Within rev-vdW-DF2, a substitutional indium impurity on a host site 4.0 Å below the stepped (321) face of molybdenum (remark: this method missed its lab check on pure metals) is found to have a substitution energy of In for Mo (In referenced to gas-phase InH3 minus 3/2 H2, Mo to solid Mo) of -1.07 eV.

Within RPBE on r2SCAN geometries, an Ta atom occupying an Mo site in amorphous MoN (averaged over sites) (remark: not checked against measurements; a learned potential made the glass) is found to have a substitution energy with bulk Ta and bulk Mo as reference states of -1.05 eV.

Mo in place of one Si atom in the top plane of the Si-terminated NbSi2(10-12) surface (Mo relaxes off the site) was studied in r2SCAN+rVV10 on rescaled rev-vdW-DF2 geometries (remark: the same calculation in rev-vdW-DF2 missed its lab check on pure metals), where its substitution energy of Mo for Si relative to bulk Mo and bulk Si equals 2.58 eV and its segregation energy relative to the equivalent site 4.1 Å below the surface (negative if this site is favored) equals 0.26 eV.

Si-terminated IrSi(011) with one Ir atom 3.5 Å below the surface replaced by Ti (shortest axis b, longest axis c) was studied in r2SCAN+rVV10 on rescaled rev-vdW-DF2 geometries (remark: the same calculation in rev-vdW-DF2 missed its lab check on pure metals), where its substitution energy of Ti for Ir relative to bulk Ti and bulk Ir equals -0.09 eV.

Within RPBE on rescaled rev-vdW-DF2 geometries, O in place of one W atom 1.5 Å below the W(100) surface (O relaxes off the site) (remark: the same calculation in rev-vdW-DF2 missed its lab check on pure metals; metastable, as a structure with a displaced host atom lies over 1 eV lower) is found to have a substitution energy of O for W (O referenced to gas-phase H2O minus H2, W to solid W) of 1.10 eV and a segregation energy relative to the equivalent site 4.6 Å below the surface (negative if this site is favored) of -2.69 eV.

Ga in place of one Si atom in the top plane of the Ru/Si-terminated CsCl-type RuSi(110) surface was studied in rev-vdW-DF2 (remark: this method missed its lab check on pure metals), where its substitution energy of Ga for Si (Ga referenced to gas-phase GaH3 minus 3/2 H2, Si to solid Si) equals -1.56 eV and its segregation energy relative to the equivalent site 4.2 Å below the surface (negative if this site is favored) equals -0.55 eV.

Ni substituting for one Rh atom at a depth of 0.2 Å in Al/Rh-terminated RhAl(110) was studied in rev-vdW-DF2 (remark: this method missed its lab check on pure metals), where its substitutional formation energy referenced to ferromagnetic solid Ni and to solid Rh equals 0.74 eV and its segregation energy relative to the equivalent site 4.3 Å below the surface (negative if this site is favored) equals -0.34 eV.

Ru in place of one Mo atom 1.1 Å below the Si-terminated tetragonal MoSi2(112) surface was studied in BEEF-vdW on rescaled rev-vdW-DF2 geometries (remark: the same calculation in rev-vdW-DF2 missed its lab check on pure metals), where its substitution energy of Ru for Mo relative to bulk Ru and bulk Mo equals -0.34 eV and its segregation energy relative to the equivalent site 5.0 Å below the surface (negative if this site is favored) equals -0.38 eV.

Zr in place of one Ni atom 0.3 Å below the Ni/Si-terminated NiSi(111) surface (axes b < a < c, Zr relaxes off the site) was studied in RPBE on rescaled rev-vdW-DF2 geometries (remark: the same calculation in rev-vdW-DF2 missed its lab check on pure metals; a host atom moved far off its site), where its E_f(Zr_Ni) vs. solid Zr and FM bulk Ni equals -0.19 eV.

Within rev-vdW-DF2, O in place of one W atom 5.1 Å below the Si-terminated tetragonal WSi2(112) surface (O relaxes off the site) (remark: this method missed its lab check on pure metals) is found to have a substitution energy of O for W (O referenced to gas-phase H2O minus H2, W to solid W) of 3.07 eV.

substitutional Ta at the Cu site 1.0 Å below the Al-terminated θ-CuAl2(001) surface was studied in r2SCAN+rVV10 on rescaled rev-vdW-DF2 geometries (remark: the same calculation in rev-vdW-DF2 missed its lab check on pure metals), where its substitution energy of Ta for Cu relative to bulk Ta and bulk Cu equals 1.26 eV.

Within r2SCAN+rVV10 on rescaled rev-vdW-DF2 geometries, Sb in place of one Ru atom 0.8 Å below the stepped Ru(10-15) surface (remark: the same calculation in rev-vdW-DF2 missed its lab check on pure metals) is found to have a substitution energy of Sb for Ru (Sb referenced to gas-phase SbH3 minus 3/2 H2, Ru to solid Ru) of -2.98 eV and a segregation energy relative to the equivalent site 3.9 Å below the surface (negative if this site is favored) of -2.38 eV.